1. InP(111)A-2×2, otherwise clean, reaction Cl* + H* → HCl(g) (recombinative desorption) at two bonded surface atoms (In-Cl and P-H), 1.80 nm² cell: r2SCAN+rVV10 zero-point correction to the activation barrier -0.11 eV, ΔZPE of reaction (to separated products) -0.06 eV
2. SiHCl2 on Si-terminated CoSi2(111) with 9.0 Cl atoms per nm² preadsorbed, 1.12 nm² cell: optB88-vdW//rev-vdW-DF2 (remark: the same calculation in rev-vdW-DF2 missed its lab check on clean surfaces; may include a further rebuilding of the surface) formation energy w.r.t. HCl(g) + SiH4(g) + H2(g) -0.75 eV, change in adsorption energy relative to the clean surface (positive = weaker binding) 1.90 eV
3. bare hexagonal La2O3(0001), C atom (bonded to O and Mo, and to La of the surface) of intact adsorbed Mo(CO)6, coverage 0.83 per nm²: PBEsol ΔSCF on r2SCAN+rVV10 geometries (remark: not checked against measurements; a bond of the surface opens; a little less sure, as it converged slowly) core-level C 1s binding-energy shift relative to C bonded to O and Mo in gaseous hexacarbonylmolybdenum -2.47 eV
4. gaseous BMe3(NHMe2)⁺, doublet, cation of: (dimethylamine)trimethylboron: ωB97X-D3(BJ) net atomic charge of boron in the Hirshfeld scheme 0.17 e, least positive Hirshfeld group charge among the methyl ligands 0.00 e, most positive net charge on a single CH3 ligand from Hirshfeld population analysis 0.24 e, Hirshfeld fragment charge of the dimethylamine ligand 0.59 e, B Hirshfeld spin population 0.14, minimum Hirshfeld spin population on a single methyl ligand 0.07
5. wurtzite ZnO [P63mc], N on O's site next to S on O's site, charge +2, C1 symmetry, local vibrational mode: the 3rd highest of 4, mainly a stretch of Zn-S, in a phonon gap: PBEsol at r2SCAN's lattice (remark: its lab check passed, but had no case like this) harmonic wavenumber 318 cm-1
6. monoclinic gallium oxide, Ga-site Bi (BiGa), on the Ga site with 6 O neighbours at a mean 2.00 Å, net spin 1 μB at charge +1 and 0 μB at charge 0: HSE06 (remark: from an extrapolated curve; such barriers missed their lab check, and real ones can be far lower) Eb,n (classical, CC diagram, q = +1 before capture) 0.32 eV
7. h-boron nitride, N vacancy adjacent to B-site Mg (VN–MgB), at the measured lattice, charge -1, spin 1/2, about Cs symmetry, nucleus: N with 3 B at 1.47 Å and 1 Mg at 2.34 Å, 4.09 Å from the atom with the most spin: HSE06 smallest-magnitude principal value of the ¹⁴N hyperfine tensor 3.15 MHz, principal component of A(¹⁴N) with the second-largest magnitude 3.20 MHz, ¹⁴N hyperfine A-tensor eigenvalue with the largest absolute value 4.88 MHz, core spin-polarisation contribution to the ¹⁴N Fermi contact term -0.43 MHz
8. gallium nitride (GaN), Ga-site Ir (IrGa), charge +1, spin 1/2, about Cs symmetry, nucleus: Ga with 4 N at 1.93 to 1.99 Å, 3.19 Å from the atom with the most spin, mean of 2 alike: PBEsol on HSE06 geometries (remark: the isotropic part lacks core polarization) ⁶⁹Ga isotropic hyperfine coupling -7.92 MHz, b(⁶⁹Ga) (axial hf term, A∥ = a + 2b) 0.86 MHz
9. the reaction Cu(cyclo[CCHCHCHCH])* → Cu* + cyclo[CCHCHCHCH]* on Al/Cu-terminated η2-CuAl(001) (axes b < c < a): rev-vdW-DF2 (remark: this method missed its lab check) intrinsic activation energy of the surface step, from the adsorbed reactant 0.50 eV
10. La_Zr–V_O pair at the 180° domain wall lying in the (100) plane of the polar o-phase (Pca2₁) of ZrO2, with the tetragonal pattern reversed and the polar layers in register, charge +1, defect at (0, 0, 0) and (-0.25, -0.25, 0.25) of the non-polar parent's cell, 3-fold O site, one defect per 51 Å² of wall: LDA on r2SCAN+rVV10 geometries (remark: not checked against measurements; uncorrected for its images' field, which can attract the wall) unsigned energy difference of the defect between the two domains 0.005 eV
11. monoclinic zirconia [P21/c], Zr-site Hf adjacent to Zr-site Ga (HfZr–GaZr), charge 0, spin 1/2, about C1 symmetry, nucleus: O with 3 Zr at 2.05 to 2.21 Å, 2.72 Å from the atom with the most spin: HSE06 (remark: a lower, rearranged state exists) ¹⁷O principal hyperfine coupling constant (smallest in magnitude) -1.76 MHz, principal component of A(¹⁷O) with the second-largest magnitude -2.13 MHz, ¹⁷O principal hyperfine coupling constant (largest in magnitude) -27.2 MHz, core-polarization contribution to the ¹⁷O isotropic hyperfine coupling constant 7.01 MHz
12. reaction AlBrI3* → AlBrI2* + I* on Al-terminated D023-ZrAl3(110): optB88-vdW//rev-vdW-DF2 (remark: this method puts whole depositions too far uphill) ΔrE for separately adsorbed species -1.21 eV
13. nitrogen dangling bond with three Ga neighbours plus an added F atom, near the interface of a HfO2 on GaN(0001) stack, 1.2 Å into the GaN from interface 2, the N face, (000-1), of GaN against HfO2: HSE06 (remark: one site in one model; the site was built around H, so may be tight; a lower structure may be missing; the passivant doesn't stay bonded at the defect; the defect moves or rebonds away from this site; its depth differs with its charge; not checked against measurements) fluorine binding energy referenced to the isolated atom (Fermi energy at the center of the GaN bandgap, positive if favorable) 2.93 eV, binding energy relative to an isolated F atom with the Fermi level at the conduction band minimum of GaN (positive = bound) 4.53 eV
14. gallium arsenide (GaAs), Ga-site Au (AuGa), charge 0, spin 1, about C3v symmetry, nucleus: As with 4 Ga at 2.45 to 2.47 Å, 6.19 Å from the atom with the most spin, mean of 6 alike: DD-PBE0 on HSE06 geometries (remark: the ground state is unsure; sensitive to the k-mesh) N↑ − N↓ in the atom's Voronoi cell 0.042 electrons
15. O-site N in amorphous Ga-Zn mixed oxide ([Ga]:[Zn] = 2:1), mean over sites: r2SCAN (remark: a learned potential made the glass; not checked against measurements, and a related check on crystals missed) transition level (+1/−1) above Ev 0.68 eV
16. molybdenum-doped α-Ga2O3 (R-3c), 6.25% Ga-site substitution, 2.6×10²¹ cm⁻³, periodic array of neutral dopants, at the undoped r2SCAN lattice, no spin-orbit coupling: r2SCAN (remark: not checked against measurements) conduction-band velocity normalised to the undoped value, after correction for supercell folding, at the energy to which one electron per dopant would fill the band 0.86, conduction-band spectral weight after unfolding, at the energy one electron per impurity atom would reach 79 %, contribution of molybdenum orbitals to the conduction band at the hypothetical Fermi surface for one electron per dopant 12 %, contribution of the replaced host atom to the conduction band before doping, at the Fermi level for one electron per dopant 3.2 %
17. Ir(100) + 13.6 Cl/nm² (adsorbed on the bare surface), removal of one surface atom as IrCl3(g), 1.18 nm² cell: rev-vdW-DF2//r2SCAN+rVV10 (remark: not checked against measurements; a rebuilt layer, which a real surface needn't reach; an upper bound) E_removal (easiest site found, any ligands from the surface) 4.13 eV
18. SiH2(NEt2)2 adsorbed on bare In0.5Ga0.5As(110), coverage 0.51 per nm², intact: r2SCAN+rVV10 (remark: this method missed its lab check; the alloy is an ordered stand-in) adsorbate binding energy Eb (more negative = stronger binding) -1.15 eV
19. a Ga dangling bond (backed by three N) near the interface of SiO2 on the polar faces of Al0.25Ga0.75N, 0.6 Å into the Al0.25Ga0.75N from interface 1, the metal face, (0001), of Al0.25Ga0.75N against SiO2, total charge 0, reaction: Ga-F + H2O → Ga-OH + HF: HSE06 (remark: one path at one site in one model; not checked against measurements) energy of reaction (final minus initial state) 1.14 eV
20. amorphous In-Ga oxide (In:Ga = 2:1), O atom (bonded to 3 In and 1 Ga; 2.53 Å from the defect) at interstitial H (charge +1; as a hydroxyl; nearest metals In at 2.3 Å, In at 2.6 Å, In at 2.7 Å, In at 2.7 Å and Ga at 3.0 Å): r2SCAN (remark: not checked against measurements; a learned potential made the glass; without the cell's charged background, about 0.2 eV higher per unit of positive charge; with the core hole its sign may differ) initial-state O 1s core-level binding energy shift relative to the O average in the defect-free film 0.47 eV, ΔEB(O 1s, initial state) with respect to the same site in the defect-free cell 0.08 eV
21. m-hafnium oxide, Hf-site Zr adjacent to Hf-site In (ZrHf–InHf), charge +1, spin 1, about C1 symmetry, nucleus: In with 6 O at 2.08 to 2.33 Å, part of the defect, 2.2 Å from the atom with the most spin: r2SCAN on HSE06 geometries NQCC of ¹¹⁵In 121 MHz, N↑ − N↓ in the atom's Voronoi cell -0.003 electrons
22. amorphous In-Ga-Zn oxide (In:Ga:Zn = 3:2:1), O atom (bonded to 2 In and 1 Zn; 2.95 Å from the defect) at an O vacancy holding one H (charge -1; as H on metal; the missing O was bonded to 3 In; nearest metals In at 1.9 Å, In at 2.0 Å, In at 2.4 Å, In at 3.0 Å and Ga at 3.5 Å): LAK on r2SCAN geometries (remark: such values missed their lab check; a learned potential made the glass; metals trap two of the electrons, and in HSE06 such forms are almost never as stable as charge +1) ¹⁷O quadrupolar coupling constant C_Q 3.98 MHz
23. S substituting for Si at the (101) twin boundary in C54 TiSi2, 2.49 solute atoms per nm², with a the shortest axis and c the longest: LAK + Landauer transport (remark: the same calculation in r2SCAN missed its lab check on pure metals' clean boundaries; the solute hardly binds there; the solute's site lies off the boundary plane; may not be converged) segregation-induced change in GB specific resistance 0.414 fΩ m², specific resistance 1.38 fΩ m², average electron reflection coefficient 47.1 %, areal Landauer conductance 0.3418 ×10¹⁵ S/m²
24. IrO2 [P42/mnm], cleavage on the (110) plane, rutile-type structure, cut between atomic planes 0.74 Å apart, with O outermost on both sides: r2SCAN (remark: may be of another magnetic state) energy per unit area to pull the two half-crystals rigidly apart by 1.05 Å 2.713 J/m^2, energy per unit area to pull the two half-crystals rigidly apart by 1.4 Å 3.146 J/m^2, energy per unit area to pull the two half-crystals rigidly apart by 1.9 Å 3.451 J/m^2, energy per unit area to pull the two half-crystals rigidly apart by 2.6 Å 3.607 J/m^2, energy per unit area to pull the two half-crystals rigidly apart by 3.6 Å 3.671 J/m^2, rigid separation energy in the large-separation limit 3.692 J/m^2
25. amorphous Ga-Zn oxide (Ga:Zn = 5:1), O atom (bonded to 1 Ga and 2 Zn; 3.01 Å from the defect) at interstitial H (charge -1; as H on metal; nearest metals Ga at 1.6 Å, Zn at 2.0 Å, Ga at 3.1 Å, Zn at 3.1 Å and Zn at 3.2 Å): LAK on r2SCAN geometries (remark: such values missed their lab check; a learned potential made the glass; usually not the lowest form at this charge; includes a lasting rearrangement of the glass) ¹⁷O quadrupolar coupling constant C_Q 4.44 MHz
26. aqueous [Cd(C2H7O7P2)(H2O)4]⁺, octahedral, singlet, ligand bound by 1 alcohol OH and 1 phosphoryl O, protonated at coordinated alcohol O and phosphoryl O ×3; ligand, in any protonation state: 1-hydroxyethane-1,1-diphosphonate: B3LYP-D4/C-PCM with no outer waters Cd–phosphoryl O bond length 2.270 Å, d(Cd–OH, ligand alcohol) 2.457 Å, shortest Cd–O(aqua) bond length 2.303 Å, largest Cd–Ow bond distance 2.357 Å
27. polar o-Hf0.5Zr0.5O2 with 3.12% of the cations replaced by Be and 1.56% of the O sites left vacant as compensation, clamped to the polar phase's (111) plane at +2% biaxial strain, in its own lowest orientation, one quasi-random Zr16Hf15BeO63 cell: HSE06 on r2SCAN+rVV10 geometries (remark: not checked against measurements) energy relative to the polar o-phase (Pca2_1) film 0.0 meV per formula unit
28. amorphous In-Ga-Zn oxide (In:Ga:Zn = 1:3:6), Zn atom (bonded to 4 O; 3.73 Å from the defect) (the lower in shift of 2 such) at an O vacancy (charge 0; the missing O was bonded to 1 In, 1 Ga and 2 Zn; nearest metals Zn at 1.6 Å, Zn at 1.7 Å, In at 2.2 Å, Ga at 2.4 Å and Zn at 2.8 Å): r2SCAN (remark: not checked against measurements; a learned potential made the glass; with the core hole its sign may differ) initial-state Zn 1s core-level binding energy shift relative to the Zn average in the defect-free film 0.10 eV, ΔEB(Zn 1s, initial state) with respect to the same site in the defect-free cell 0.13 eV
29. bond cleavage in SiI3N(CH3)2* yielding N(CH3)2* and SiI3* on the Sc/Si-terminated (010) facet of ScSi (axes chosen so that c < a < b): r2SCAN+rVV10//rev-vdW-DF2 (remark: the same calculation in rev-vdW-DF2 missed its lab check; it probably has a faster way to split; only an estimate, as no saddle converged; a reactant or product has no intact minimum) transition-state energy relative to the gas-phase reactant -1.22 eV
30. aqueous cleavage of the Si-O bond of Si(OH)-O at a corner of the cage Si4O6, whose other corners bear H (a cluster model of SiO2) by water (helped by H3PO4), 3 further explicit waters, etchant at 1 mol/L, an alternative to the lowest path found, associative path: ωB97M-V/C-PCM//B3LYP-D4 (remark: this method missed its lab check) Δ‡G at 25 °C (greatest increase from the reactants or any preceding local minimum) 89.7 kJ/mol
31. zinc-blende CdTe [F-43m], As on Te's site next to a vacancy of Te, in its lowest form at each charge: HSE06 (remark: not checked against measurements) lowest eigenvalue of the elastic dipole tensor in charge state +1, with the Fermi level at the VBM (positive for lattice expansion) 4.1 eV, intermediate principal value of the elastic dipole tensor (positive = expansive) for charge state +1, Fermi level at the VBM 4.2 eV, largest elastic dipole eigenvalue at charge +1, Fermi energy at the valence-band maximum (positive if the lattice expands) 4.5 eV
32. bixbyite In2O3 [Ia-3], Mg on In's site next to a vacancy of In, on the In site with 6 O neighbours at a mean 2.18 Å and the In site with 6 O neighbours at a mean 2.19 Å, net spin 3 μB at charge +1 and 2 μB at charge 0: HSE06 (remark: the same atoms are lower as another defect; the carrier changes its orbital on the way; the host also self-traps holes; from an extrapolated curve; such barriers missed their lab check, and real ones can be far lower) classical barrier for hole capture at charge state 0 (configuration-coordinate diagram) 0.00 eV